Simulation summary

La2Ni3IrAs4 in P-4m2 / DFT (r2SCAN) / formation energy: -0.89 eV/atom
Ba2AuGaN in P21/m / r2SCAN+rVV10 / formation energy: -0.69 eV/atom
Al3GaZn4Ba2 in P-4m2 / DFT (r2SCAN) / formation energy: -0.27 eV/atom
AlZn3Zr3 in Imm2 / DFT (r2SCAN) / formation energy: -0.36 eV/atom
HgC2NH2I2 in P-1 / r2SCAN+rVV10 / formation energy: -0.10 eV/atom
Cu19Ce5P12 in P31m / DFT (r2SCAN) / formation energy: -0.61 eV/atom
Sr2PdZrO6 in P21/c / DFT (r2SCAN) / formation energy: -2.63 eV/atom
MgB12C2 in C2/c / DFT (r2SCAN) / formation energy: -0.19 eV/atom
Au5PdCa in I-4m2 / DFT (r2SCAN) / formation energy: -0.43 eV/atom
RuPdBa2O6 in I4/m / DFT (r2SCAN) / formation energy: -1.80 eV/atom
C5H5ON3 in P-1 / r2SCAN+rVV10 / formation energy: -0.17 eV/atom
Al2Rh3Ti in P4/mmm / DFT (r2SCAN) / formation energy: -1.04 eV/atom
WFeO4Cl in P4/nmm / r2SCAN+U+rVV10 / formation energy: -1.81 eV/atom
Cs6SI2Br2 in C2/m / r2SCAN+rVV10 / formation energy: -1.67 eV/atom
IrTa6Sb in Pm-3 / DFT (r2SCAN) / formation energy: -0.27 eV/atom
La2Pt6Sn in C2/m / DFT (r2SCAN) / formation energy: -0.96 eV/atom
TlAtBr2 in R-3m / r2SCAN+rVV10 / formation energy: -0.46 eV/atom
Zr2Ta3Ir in P63/mmc / DFT (r2SCAN) / formation energy: -0.41 eV/atom
IrP4 in P2_1/c / DFT (r2SCAN) / formation energy: -0.49 eV/atom
PuTh2O6 in P-3m1 / r2SCAN+U / formation energy: -4.06 eV/atom
CuGd3GeS7 in P6_3 / DFT (r2SCAN) / formation energy: -1.67 eV/atom
Cu3TiP4O16 in Pm / DFT (r2SCAN) / formation energy: -1.95 eV/atom
CH7ClCuN2O6 in Pnma / r2SCAN+rVV10 / formation energy: -0.51 eV/atom
PuNpKBr6 in P-31c / r2SCAN+U / formation energy: -1.95 eV/atom
Rh3WMg2 in P4/mmm / DFT (r2SCAN) / formation energy: -0.35 eV/atom
SrAuAl4 in Cmcm / DFT (r2SCAN) / formation energy: -0.36 eV/atom
WVNb in Imma / DFT (r2SCAN) / formation energy: -0.07 eV/atom
NpTl3S3 in P2_1/m / r2SCAN+rVV10 / formation energy: -1.01 eV/atom
PtCa4Ge3 in Pmm2 / DFT (r2SCAN) / formation energy: -0.80 eV/atom
AlCuAgF6 in C2/c / r2SCAN+U / formation energy: -2.58 eV/atom
Y8GeP3Se4 in R-3m / DFT (r2SCAN) / formation energy: -1.95 eV/atom
WTe3O12 in P2 / DFT (r2SCAN) / formation energy: -1.20 eV/atom